We ran PBE+U on BaAgCrF₆ (barium silver chromium fluoride) [P-31c] and found that its mean atomic volume is 17.7 Å3/atom.